DFT results

crystal, symmetry, functional, mean atomic volume [Å3/atom]
GaAl3N4, P63mc, r²SCAN, 10.7